C8H6N2O2Te4 (space group #2), +3% (010) biaxial strain; rVV10 (remark: doubtful: the cell isn't fully relaxed); atomic volume: 15 A^3/atom
In2Ga2AsSb3 (space group P4mm); r2SCAN; atomic volume: 25 A^3/atom
NbMo2Pt2Si6 (space group Cm); HSE06; electronic density of states near the Fermi level (within about 0.4 eV): 0.355 states/eV per atom
LiAlSiGeO6 (space group P2), +0.5% biaxial strain in the (010) plane; GW (G0W0 from HSE06); calculated band gap: 8.0 eV
Ge3Sn2S3Te2 (space group Cm); BEEF-vdW (remark: doubtful: it includes the strain energy of another functional's geometry); ΔE_f: -0.2 eV atom⁻¹
ScAl3N4 (space group #215); LDA; G_VRH: 82.08 GPa; E_Hill: 215.7 GPa; elastic constant C11: 255.8 GPa; elastic constant C12: 162.2 GPa; elastic constant C44: 119.5 GPa
Cr2MnFeO6 (space group #15); PBE+U; cell parameter a: 9.526 angstrom; b: 5.620 angstrom; lattice parameter c: 9.112 angstrom; interaxial angle β in the conventional cell: 110.5 degrees
BaCaGeS4 (space group #11), [100] axis strained by -3%, remaining dimensions unchanged; GW (G0W0 from r2SCAN); calculated band gap: 4.2 eV
Al2TaC2 (space group #12), ordered, space group C2/m; PET-OMAD-S (machine-learned potential); atomic volume: 12 A^3/atom
Cd4La3YPd8 (space group #166); PET-OMat-S (machine-learned potential); elastic constant C44: 24.19 GPa; Poisson's ratio (Voigt–Reuss–Hill average): 0.333; aggregate compressional wave velocity V_P: 3.483 km s⁻¹; transverse sound velocity v_t of the polycrystalline aggregate: 1.741 km s⁻¹; θ_D^el: 208.0 K
Nb2PtCo3 (space group R-3m); MACE-MPA-0 (machine-learned potential); atomic volume: 14 A^3/atom
InGaAlSb3 (space group #8), uniaxial strain ε = -3% along [001]; HSE06; lowest q = 0 optical phonon frequency ν_opt (minus sign if imaginary): 52.19 1/cm